r2SCAN meta-GGA gives the (01-14) surface of Mn2Pd7Sn3 in P-3m1 a surface energy of 1.17 J/m2.

DD-RSH-CAM with spin-orbit coupling gives CaP$_2$Sn$_2$ in P6$_3$/mmc, #194 a computed bandgap of 0.86 eV.